Compound & Symmetry & Functional & Result \\
\hline
tetragonal Cu$_{5}$AuGe$_{2}$ & I4/mmm & r2SCAN & interband imaginary permittivity ε″ at 3 eV 11; interband imaginary permittivity ε″ at 5 eV 6.6 \\
Nb6WRh & I4/mmm & r2SCAN & interband imaginary permittivity ε″ at 0.5 eV 111; interband imaginary permittivity ε″ at 0.75 eV 80; interband imaginary permittivity ε″ at 1 eV 62; interband imaginary permittivity ε″ at 1.25 eV 51; interband imaginary permittivity ε″ at 1.5 eV 39; interband imaginary permittivity ε″ at 2 eV 28 \\
hexagonal BaPdAl$_{9}$ & P6$_{3}$/mmc & r2SCAN & interband imaginary permittivity ε″ at 0.5 eV 74; interband imaginary permittivity ε″ at 0.75 eV 74; interband imaginary permittivity ε″ at 1 eV 65; interband imaginary permittivity ε″ at 1.25 eV 53; interband imaginary permittivity ε″ at 1.5 eV 41; interband imaginary permittivity ε″ at 2 eV 34 \\
tetragonal Sr$_{2}$Au$_{4}$Zn$_{2}$Ga & I4/mmm & r2SCAN & interband imaginary permittivity ε″ at 0.5 eV 59; interband imaginary permittivity ε″ at 0.75 eV 41; interband imaginary permittivity ε″ at 1 eV 23; interband imaginary permittivity ε″ at 1.25 eV 14; interband imaginary permittivity ε″ at 1.5 eV 12; interband imaginary permittivity ε″ at 2 eV 8.6 \\
CaAu4Ga2 & I4/mmm & r2SCAN & interband imaginary permittivity ε″ at 0.5 eV 64; interband imaginary permittivity ε″ at 0.75 eV 93; interband imaginary permittivity ε″ at 1 eV 66; interband imaginary permittivity ε″ at 1.25 eV 41; interband imaginary permittivity ε″ at 1.5 eV 32; interband imaginary permittivity ε″ at 2 eV 17 \\
orthorhombic MnP & Pnma & r2SCAN & interband imaginary permittivity ε″ at 3 eV 14; interband imaginary permittivity ε″ at 5 eV 14 \\
orthorhombic Mg$_{6}$PtIn$_{3}$ & Pnnm & r2SCAN & interband imaginary permittivity ε″ at 3 eV 7.9; interband imaginary permittivity ε″ at 5 eV 2.3 \\
Y3Pt2 & R-3 & r2SCAN & interband imaginary permittivity ε″ at 0.5 eV 86; interband imaginary permittivity ε″ at 0.75 eV 52; interband imaginary permittivity ε″ at 1 eV 39; interband imaginary permittivity ε″ at 1.25 eV 29; interband imaginary permittivity ε″ at 1.5 eV 24; interband imaginary permittivity ε″ at 2 eV 16 \\
La2PtSe & R-3m & r2SCAN+rVV10 & interband imaginary permittivity ε″ at 0.5 eV 48; interband imaginary permittivity ε″ at 0.75 eV 28; interband imaginary permittivity ε″ at 1 eV 17; interband imaginary permittivity ε″ at 1.25 eV 8.4; interband imaginary permittivity ε″ at 1.5 eV 9.8; interband imaginary permittivity ε″ at 2 eV 3.2 \\
tetragonal ScFeSi & I4/mmm & r2SCAN & interband imaginary permittivity ε″ at 3 eV 12; interband imaginary permittivity ε″ at 5 eV 7.8 \\
tetragonal CaMg$_{8}$Ni$_{4}$ & I4/mmm & r2SCAN & interband imaginary permittivity ε″ at 3 eV 8.4; interband imaginary permittivity ε″ at 5 eV 3.5 \\
trigonal La$_{3}$Cu$_{2}$Au & P$\bar{3}$m1 & r2SCAN & interband imaginary permittivity ε″ at 0.5 eV 42; interband imaginary permittivity ε″ at 0.75 eV 29; interband imaginary permittivity ε″ at 1 eV 22; interband imaginary permittivity ε″ at 1.25 eV 18; interband imaginary permittivity ε″ at 1.5 eV 13; interband imaginary permittivity ε″ at 2 eV 15 \\